First-principles data

According to rev-vdW-DF2, intermetallic Ag3Sn in Imm2 has a density of electronic states g(E) within roughly 0.4 eV on either side of the Fermi level of 0.292 states/eV per atom.
According to rev-vdW-DF2, intermetallic CaCdGa3 in I-4m2 has a density of electronic states g(E) within roughly 0.4 eV on either side of the Fermi level of 0.243 states/eV per atom.
According to DFT (PBEsol), Mn2Cu5Ni5 in Pmm2 (1 + 1 superlattice) (remark: not the ground state) has a density of electronic states g(E) within roughly 0.4 eV on either side of the Fermi level of 0.925 states/eV per atom, a spin polarization near the Fermi level of -16.74 % and a maximum site-projected spin moment of 3.273 μ_B.
At the r2SCAN meta-GGA level, Fe2Sr2As2N in C2/m shows a density of electronic states g(E) within roughly 0.4 eV on either side of the Fermi level of 0.610 states/eV per atom, a GH of 47.98 GPa, a Young's modulus E in the Hill approximation of 119.7 GPa, a Hill-averaged Poisson ratio of 0.247, a longitudinal acoustic velocity (polycrystalline average) of 4.941 km s⁻¹ and a polycrystalline transverse sound velocity of 2.862 km s⁻¹.
According to AM05, HgCuZn6Mn2Zr2 in R3m (superlattice period 1 + 1) has a density of electronic states g(E) within roughly 0.4 eV on either side of the Fermi level of 0.559 states/eV per atom, a spin polarization near the Fermi level of -79.38 % and a maximum site-projected spin moment of 2.565 μ_B.
At the BEEF-vdW level, intermetallic MnCo3Al2Ga2 in P4mm (superlattice period 2 + 2) shows a density of electronic states g(E) within roughly 0.4 eV on either side of the Fermi level of 0.522 states/eV per atom, a spin polarization near the Fermi level of -2.29 % and a maximum site-projected spin moment of 2.454 μ_B.
According to revTPSS, intermetallic TaVPd in P4mm (superlattice period 1 + 1) has a density of electronic states g(E) within roughly 0.4 eV on either side of the Fermi level of 0.922 states/eV per atom.
At the r2SCAN meta-GGA level, TaTiW2 in Pmma (4 + 4 superlattice) shows a density of electronic states g(E) within roughly 0.4 eV on either side of the Fermi level of 1.123 states/eV per atom.
At the r2SCAN meta-GGA level, intermetallic Au2Ga in Pnma (remark: doubtful: the cells may differ in a second way, such as a distortion that only some of them made, so their differences needn't come from the stated change) shows a density of electronic states g(E) within roughly 0.4 eV on either side of the Fermi level of 0.252 states/eV per atom.
According to WC, intermetallic Zr4RhCu in Cmmm has a density of electronic states g(E) within roughly 0.4 eV on either side of the Fermi level of 0.692 states/eV per atom.
According to WC, intermetallic BaMgCoGa2 in P4/mmm has a density of electronic states g(E) within roughly 0.4 eV on either side of the Fermi level of 0.513 states/eV per atom.
At the DFT-LDA level, intermetallic MoNi in Pmma shows a density of electronic states g(E) within roughly 0.4 eV on either side of the Fermi level of 0.870 states/eV per atom.